Calculated properties

Compound  Functional  Remark  Barrier to pass through the sheet from where it lands [eV]
lone titanium atom on a free-standing one-layer 1T-ZrS2 membrane with two S vacancies, one in each face and as near each other as possible  r2SCAN+rVV10  not checked against measurements; the empty opening is metastable; assumes that the spin changes freely  1.43